Computed values

TM run on trigonal Cd2Al2Se5 (P-3m1, no. 164) finished: CBM effective mass = 0.16 m_0
r²SCAN run on monoclinic BaZrAsPO8 (Cm, no. 8) (remark: doubtful) finished: CBM effective mass = 1.73 m_0
GGA-PBEsol run on rhombohedral LiZnSeCl (R3m, no. 160) finished: CBM effective mass = 0.18 m_0
GGA-PBEsol run on tetragonal RbNaCdTe2 (I-4m2, no. 119) finished: CBM effective mass = 0.14 m_0
PBEsol+D3(BJ) run on rhombohedral RbSnP (R3m, no. 160) finished: CBM effective mass = 0.34 m_0
GGA-PBEsol run on SrCdO2 (R-3m) finished: CBM effective mass = 0.26 m_0
r²SCAN run on Sc2PbHfO6 (R3) finished: CBM effective mass = 1.09 m_0
HSE12s run on rhombohedral CrAlCl6 (R-3, no. 148) finished: CBM effective mass = 2.56 m_0
sX-LDA run on orthorhombic ordered AlP0.75As0.25 (Pmm2, no. 25) finished: CBM effective mass = 0.30 m_0
MGGAC run on rhombohedral ordered Cd0.2Hg0.4Zn0.4S (R3m, no. 160) finished: CBM effective mass = 0.17 m_0
GGA-PBEsol run on monoclinic NaHgI3 (C2/m, no. 12) finished: CBM effective mass = 0.29 m_0
GGA-PBEsol run on rhombohedral ordered Ca2Si0.5Ge0.5 (R-3m, no. 166) finished: CBM effective mass = 0.37 m_0
GGA-PBEsol run on rhombohedral B4PAsSb2 (R3m, no. 160) finished: CBM effective mass = 0.34 m_0
r²SCAN run on Cs2YSbTe4 (P2/m) (remark: doubtful) finished: CBM effective mass = 0.27 m_0
TASK run on tetragonal Al3BN2P2 (P-4m2, no. 115) (remark: doubtful) finished: CBM effective mass = 0.36 m_0
GGA-PBEsol run on monoclinic RbAgTl2BrCl3 (Pm, no. 6) finished: CBM effective mass = 0.37 m_0
GGA-PBEsol run on MgZnCd2Te2Se2 (Cm) finished: CBM effective mass = 0.09 m_0
rVV10 run on rhombohedral Cu2TeBr6 (R-3, no. 148) finished: CBM effective mass = 0.47 m_0
GGA-PBEsol run on BaCaScNbO6 (F-43m) finished: CBM effective mass = 0.59 m_0
r2SCAN+SOC run on orthorhombic AgAuCuNbTe4 (P222, no. 16) finished: CBM effective mass = 0.88 m_0
MS0 run on Cd6TiO8 (Fm-3m) finished: CBM effective mass = 0.21 m_0
r²SCAN run on trigonal Ca2OsO6 (P-3, no. 147) finished: CBM effective mass = 1.16 m_0
TASK run on orthorhombic CsRbLi4BiSb (Pmm2, no. 25) finished: CBM effective mass = 0.30 m_0
HISS run on orthorhombic K2Li4BiSb (Pmm2, no. 25) finished: CBM effective mass = 0.22 m_0